When a neutral As vacancy in AsNbO4 in P21 (24-atom cell) is calculated with r2SCAN, the total spin magnetic moment of the cell is 1 μB and the maximum local spin moment is 0.135 μB.
When a (112̄0)-oriented Zn₃CdS₂Te₂ surface in P3m1, #156 (slab thickness = 10.3 Å) is calculated with PBEsol, the EA is 3.86 eV.
When MnSn4Te2Se3 in Cm is calculated with PBEsol, the formation energy is -0.30 eV per atom.
When a neutral missing Ga atom in Ga₂Pd₄HfSc in P6̄m2, #187 (relative to the pure elements, supercell of 32 atoms) is calculated with r2SCAN, the defect formation energy is 2.22 eV.
When Ge2STe in P21/m is calculated with HISS, the calculated minimum direct band gap is 1.301 eV.
We ran HSE06 on the (100) surface of Ca2CdBi2 in Cmc21 (7.1 Å film) and found that its calculated minimum direct band gap is 0.574 eV.
When Ta substituting for Ti in GaTiMg₂ in P4/mmm, #123 (substitution level 1/8) is calculated with optB88-vdW, the density of electronic states g(E) within roughly 0.4 eV on either side of the Fermi level is 0.540 states/eV per atom.
When Ni₃CrTe₄ in P4̄3m, #215 is calculated with PBEsol+DMFT, the largest long-lived d-shell local moment in the paramagnetic state is 0.963 μB and the largest equal-time local magnetic moment of any d shell is 2.343 μB.